BeOsSi(110) surface [I4mm], 10.5 Å film / GGA-PBEsol / theoretical band gap E$_{g}$: 0.0 eV
Y$_{3}$Sc$_{3}$RuBi$_{2}$ [P31m], point defect Pb$_\text{Bi}$, 1 in 6 / GGA-PBEsol / energy of substitution: 0.5 eV
MgBeSe$_{2}$ [Cm], point defect v$_\text{Se}$ (q = 0) (next to 1 Be), 48-atom cell / HSE / theoretical largest eigenvalue gap in the neighborhood of the Fermi level: 2.509 eV / theoretical E$_{gap}$ (HOMO-LUMO): 2.509 eV
ordered Sn$_{1.5}$Si$_{5.5}$C [P3m1] / HSE / formation energy: 0.4 eV atom⁻¹
CoPt$_{7}$ [Fm$\bar{3}$m] / r²SCAN / theoretical density: 19.81 g/cm^3 / average distance from each atom to its closest neighbor: 2.764 angstrom / unit cell dimension a: 7.817 angstrom / average nearest-neighbor distance around Co (CN = 12): 2.764 angstrom / average nearest-neighbor distance around Pt (CN = 12): 2.764 angstrom
SrNiF$_{4}$, (010) film, about 7 Å thick (on the ordered crystal's own axes), with Cl for the outermost F / vdW-DF-cx / ionisation energy: 6.5 eV
TeOF$_{2}$ [Pca2$_{1}$] / B3LYP / theoretical largest eigenvalue gap in the neighborhood of the Fermi level: 4.581 eV / theoretical E$_{gap}$ (HOMO-LUMO): 4.581 eV
Pt$_{3}$Sn [P6$_{3}$/mmc] / vdW-DF2 / electronic density of states near the Fermi level (within about 0.2 eV): 0.567 states/eV per atom
Sc$_{2}$Te$_{3}$ (scandium(III) telluride) [C2/m], (010) slab, 12.2 Å film / GGA-PBEsol / ionisation energy: 4.9 eV
SrI2-type europium(II) iodide(010) surface, 14.8 Å film / HSEsol / ionisation energy: 6.2 eV
Zn$_{2}$SnSe$_{4}$ [P$\bar{4}$2m], point defect v$_\text{Zn}$ (q = 0), 28-atom cell / HSE / theoretical largest eigenvalue gap in the neighborhood of the Fermi level: 1.152 eV / theoretical E$_{gap}$ (HOMO-LUMO): 1.152 eV / total spin magnetic moment of the cell: 2 μ_B / largest on-site spin moment: 0.305 μ_B
ordered In$_{0.75}$Ga$_{0.25}$As [Amm2] / optPBE-vdW / atomic volume: 30 A^3/atom
GaAl2N2As [P3m1], Cd substituting for Al (site 3 of 4), 1 in 16 / r²SCAN (remark: doubtful) / energy of substitution: 1.9 eV
KCaSbI$_{6}$ [P312] / GGA-PBEsol / C33: 9.97 GPa / C44: 4.10 GPa / isotropic Poisson ratio (VRH): 0.341 / v$_{L}$ (polycrystal): 1.960 km/s / transverse acoustic velocity v$_{T}$ in polycrystalline form: 0.964 km/s / θ$_{D}$ from elastic constants: 91.02 K
PdSe [R3m], (11-20) surface, 10.6 Å film / r²SCAN / E$_{vac}$ − E$_{F}$: 5.3 eV
Au$_{5}$Ag$_{2}$Zn$_{5}$ [C2/m], point defect Cd$_\text{Au}$ (next to 4 Ag, 2 Au and 6 Zn), 1 in 15 / HSE / energy of substitution: 0.4 eV